| formula | space group | case | method | result |
|---|---|---|---|---|
| MgZrAl | P6̄2m, #189 | Zn_Al center (next to 2 Al, 3 Mg and 6 Zr), substitution level 1/9 | GGA-PBEsol | electronic DOS in a window of about ±0.4 eV centered on the Fermi energy 0.587 states/eV per atom |
| TiNiGe | P31m, #157 | neutral V_Ge center (next to 6 Ni and 3 Ti), 27-site supercell | r²SCAN | electronic DOS in a window of about ±0.4 eV centered on the Fermi energy 0.699 states/eV per atom |
| Ti₄BTe₂ | I4/m, #87 | neutral V_Te center, 28-site supercell | GGA-PBEsol | electronic DOS in a window of about ±0.4 eV centered on the Fermi energy 0.929 states/eV per atom |
| CaRhF₆ | R3̄, #148 | Sb_Ca center, substitution level 1/4 | GGA-PBEsol | electronic DOS in a window of about ±0.4 eV centered on the Fermi energy 0.586 states/eV per atom; electron spin polarization in an energy window around EF -50.60 %; net spin magnetic moment per cell 2.999 Bohr magnetons; maximum site-projected spin moment 0.558 Bohr magnetons |
| Sc₆PtSe₂ | P6̄2m, #189 | - | HSEsol | electronic DOS in a window of about ±0.4 eV centered on the Fermi energy 0.726 states/eV per atom |
| SrMgAuAg | R3m, #160 | La_Sr center, substitution level 1/13 | HSE | electronic DOS in a window of about ±0.4 eV centered on the Fermi energy 0.399 states/eV per atom |
| Hf₂Zr₂O | P4/mmm, #123 | neutral V_Hf center (12-fold site), 40-site supercell | HSE | electronic DOS in a window of about ±0.4 eV centered on the Fermi energy 0.571 states/eV per atom |
| Ir₅Co₉ | P3m1, #156 | Ni_Ir center (site 5 of 5), x_Ni = 20% | GGA-PBEsol | electronic DOS in a window of about ±0.4 eV centered on the Fermi energy 1.195 states/eV per atom; electron spin polarization in an energy window around EF -16.66 %; net spin magnetic moment per cell 15.71 Bohr magnetons; maximum site-projected spin moment 1.738 Bohr magnetons |